Be2BPN4 [C2221] by DD-r²SCANH → calculated E$_g$ 7.06 eV
Ti$_4$TaN$_4$ [I4/m] by DFT-r2SCAN → formation enthalpy -1.70 eV atom⁻¹
Ba$_5$Sc$_2$NbO$_9$Br$_2$ [P4mm] by r²SCAN+rVV10 → V/N 17.8 Å³/atom
Rb2PaTaO6 [Fm-3m] by DFT-r2SCAN → V/N 14.9 Å³/atom
2H-silicon carbide by DFT-r2SCAN → density 3.22 g/cm³, formation energy ΔE$_{cp}$ relative to the most competing phases -290 meV per atom, energy of cohesion 6.43 eV atom⁻¹; vs experiment: density = 3.2 g/cm³ (2H wurtzite, single crystal, X-ray density, X-ray diffraction); SiC (phase not stated): cohesive energy = 1185 kJ/mol
Zn$_2$Si$_5$O$_{12}$ [C2] by DFT-r2SCAN → formation enthalpy -2.69 eV atom⁻¹
Nb2CoOsSn2 [I-42d], (111) surface by DFT-r2SCAN → γ$_{surf}$ 1.94 J m-2
SiB$_2$N$_3$ [P$\bar{6}$], neutral vacant N site, N-rich by DFT-r2SCAN → E$_{form}$ 4.48 eV
ThAu$_2$Si$_2$(1 1 2) surface [I4/mmm], sites: 2 by RPA, on RPBE's structures → CO adsorption energy E$_{ads}$ calculated within the random-phase approximation (RPA) -0.60 eV
TlCu$_3$Al$_4$O$_{12}$ [Im$\bar{3}$], neutral vacant O site by DFT-r2SCAN → change in total supercell magnetisation on introducing a vacancy 0.00 Bohr magnetons
zinc germanium arsenide [Pmc2$_1$] by DFT-HSE06 → calculated E$_g$ 0.40 eV; vs experiment: ZnGeAs2 (I-42d): band gap = 1.16 eV (thermal gap, extrapolated to 0 K, conductivity)
B2SO6 [C2/m] by r²SCAN+rVV10 → shear modulus G 22 GPa, modulus of elasticity in tension 55 GPa
Zr3AlO [Cmcm], (010) surface by DFT-r2SCAN → work function Φ 3.43 eV
Sr$_5$Sn$_2$P$_6$(2 2 1) surface [Pbam] by DFT-r2SCAN (remark: may be polar) → γ$_{surf}$ 0.73 J m-2
Ba$_4$NiSe$_3$ [I4/mmm] by DFT-HSE06 → calculated E$_g$ 1.71 eV
K$_8$Sr$_8$PbSn$_7$HCl$_{38}$F [P1] by r²SCAN+rVV10 → formation energy ΔE$_{cp}$ relative to the most competing phases 31 meV per atom
Tl$_2$MgTe$_2$ [Ibam] by r²SCAN+rVV10 → V/N 34.4 Å³/atom
La$_3$NTe [Cmcm] by r²SCAN+rVV10 → maximum on-site magnetic moment 0.09 Bohr magnetons, μ_0M_s 0.00 T, magnitude of the spin polarization at the Fermi level 0.00 %
KHf$_2$Zr$_2$N$_5$ [R$\bar{3}$m] by DFT-PBEsol → shear modulus G 104 GPa, modulus of elasticity in tension 260 GPa
WTeSe [P$\bar{6}$m2] by r²SCAN+rVV10 → shear modulus G 36 GPa, modulus of elasticity in tension 85 GPa
Ni$_5$Ga$_2$Al [Cmmm] by DFT-r2SCAN → V/N 11.4 Å³/atom
Ag$_2$BeGeO$_4$ [I$\bar{4}$] by DFT-HSE06 → magnetic moment 0.00 μB per atom
MgCoGe [P4/nmm] by DFT-r2SCAN → shear modulus G 57 GPa, modulus of elasticity in tension 141 GPa
Co$_5$Ge(1 1 3) surface [P4/mmm] by DFT-r2SCAN → work function Φ 4.86 eV
ScZrIrPtSb2 [R3m] by DFT-HSE06 → formation enthalpy -1.28 eV atom⁻¹
Li$_2$MgCl$_4$ [Fd$\bar{3}$m], ion: Mg, by: vacancy, directions: 1 by a search for hops corrected in HSE06 (with a learned potential, which alone relaxed some or all structures) → Mg vacancy migration barrier along the lowest-energy path (HSE06) 0.46 eV
CaCu3Al2 [Pnma] by DFT-r2SCAN → density 4.64 g/cm³, formation energy ΔE$_{cp}$ relative to the most competing phases 36 meV per atom, energy of cohesion 3.77 eV atom⁻¹, total density of states (TDOS) at E$_F$ 0.40 per eV per atom
Ag$_2$(AsF$_6$)F [Fd$\bar{3}$m] by DFT-HSE06 → calculated E$_g$ 3.00 eV
Ho$_{16}$ScCo$_{31}$Si$_{32}$ [P$\bar{4}$2m] by a learned potential, on a structure that the potential relaxed and DFT didn't → equilibrium volume V$_0$ from ML force field relaxation only (no DFT relaxation) 14.54 Å³/atom, ΔE$_f$ with both energy and relaxation from an ML potential instead of DFT -0.797 eV atom⁻¹, ΔE$_{MLIP}$ vs. competing phases (MLIP-relaxed, not DFT-relaxed) 24 meV per atom
Co5ZnGeSi [Pmmn] by DFT-r2SCAN → maximum on-site magnetic moment 2.01 Bohr magnetons, μ_0M_s 0.77 T, magnitude of the spin polarization at the Fermi level 17 %, FM stabilisation energy against the most favourable competing order 10 meV per magnetic atom
Ti5MoSn3 [P63/mcm] by DFT-r2SCAN → formation enthalpy -0.31 eV atom⁻¹
VW2Ni4Pt2 [Immm], neutral Ni vacancy, Ni-rich by DFT-r2SCAN → E$_{form}$ 2.02 eV